Crystal & Space group & System & Method & ΔE$_{sub}$ [eV] \\
\hline
CFe$_{3}$Ti & Pm$\bar{3}$m & substitutional W impurity at the Ti site, 1 in every 8 substituted & HSE06 & 2.40 \\